Computed values

Task: estimate the DFT-PBEsol result for monoclinic CuSrF6 (space group C2/m) (on the lattice of CaCuF6) (remark: doubtful).
Answer: density of states within about 0.2 eV of the Fermi level 0.504 states/eV per atom

Task: estimate the DFT (LDA) result for monoclinic Al6NiTi (space group C2/m) (at 2.5 GPa).
Answer: density of states within about 0.2 eV of the Fermi level 0.416 states/eV per atom

Q: What does DFT (LDA) give for tetragonal IrLaMgGe2 (space group I-4m2) (+3.6% uniaxial strain along [001], other dimensions held)?
A: The density of states within about 0.2 eV of the Fermi level is 0.522 states/eV per atom.

Q: What does DFT-PBEsol give for TlCrIO6 (space group C2) (spins parallel)?
A: The largest spin moment on one atom is 1.810 μB.

Task: estimate the MS0 result for trigonal SiGeC2 (space group P3m1) (at 8 GPa).
Answer: hole mass (harmonic mean over directions) 0.563 m_e

Task: estimate the PET-OMAD-S (machine-learned potential) result for monoclinic Ge3Se2Te (space group P2/m).
Answer: formation energy -0.17 eV/atom

Task: estimate the DFT-HSE06 result for tetragonal Rh2Mo (space group I4/mmm).
Answer: volume 14.1 Å³/atom

Q: What does HSE12s give for rhombohedral Pt4Ca4Si3Ge (space group R3)?
A: The calculated band gap is 0.00 eV.

Q: What does DFT-r2SCAN give for α-TeO2 (space group P41212)?
A: The electron effective mass is 1.00 m_e.

Q: What does optPBE-vdW give for orthorhombic BiLa4Mg4As3O2 (space group Amm2) (on the lattice of Mg4La4BiSb3O2)?
A: The density of states within about 0.4 eV of the Fermi level is 0.524 states/eV per atom.

Task: estimate the MACE-MPA-0 (machine-learned potential) result for MgScInSiO6 (space group R3).
Answer: bulk modulus 150 GPa

Q: What does PET-OMat-S (machine-learned potential) give for tetragonal BaO2?
A: The shear modulus (Hill average) is 33.76 GPa, the Young's modulus (Hill average) is 86.51 GPa, the elastic constant C11 is 123.5 GPa, the elastic constant C12 is 56.09 GPa, the elastic constant C13 is 31.88 GPa and the elastic constant C33 is 111.6 GPa.

Q: What does SevenNet-0 (machine-learned potential) give for orthorhombic Sn2Mo (space group Fddd)?
A: The shear modulus (Hill average) is 27.59 GPa, the Young's modulus (Hill average) is 76.24 GPa, the Poisson's ratio (Hill average) is 0.382, the longitudinal speed of sound in a polycrystal is 4.097 km/s, the transverse speed of sound in a polycrystal is 1.791 km/s and the elastic Debye temperature is 216.7 K.

Task: estimate the PET-OMat-S (machine-learned potential) result for cubic GaAu2Mg (space group Fm-3m).
Answer: shear modulus (Hill average) 9.38 GPa, Young's modulus (Hill average) 27.08 GPa, elastic constant C11 83.47 GPa, elastic constant C12 79.06 GPa, elastic constant C44 21.80 GPa and Poisson's ratio (Hill average) 0.444

Task: estimate the WC result for orthorhombic InAu3Sb2 (space group Cmcm) (+2% uniaxial strain along [100], other dimensions held).
Answer: density of states within about 0.4 eV of the Fermi level 0.382 states/eV per atom

Task: estimate the DFT-HSE06 result for Cs2CaSnO4 (space group P-1) (P2/m order).
Answer: lattice constant a 6.038 Å, lattice constant b 3.445 Å, lattice constant c 7.048 Å, density 5.798 g/cm³ and mean distance to the nearest neighbour 2.371 Å